Simulation summary

N dangling bond with three Ga back bonds close to the interface of Al2SiO5 on (0001) GaN, 1.0 Å into the GaN from interface 2, the N face, (000-1), of GaN against Al2SiO5, total charge +1, reaction: N-H + H on an anion → bare N + H2 / HSE06 hybrid DFT (remark: one path at one site in one model; not checked against measurements) / E(initial) − E(neutral DB) − E(H2, gas) − E(hole at GaN VBM): -4.84 eV